[DFT (r2SCAN)] Ru substituting Co at the Σ3 (112)[1-10] symmetric tilt GB in Fm3̄m fluorite CoSi₂, substituting on the most open Co site, one solute atom per 1.04 nm² (remark: not checked against measurements): bulk-to-segregation-site energy difference for the solute, substitutional in bulk CoSi₂ as reference (negative = exothermic segregation) = -1.02 eV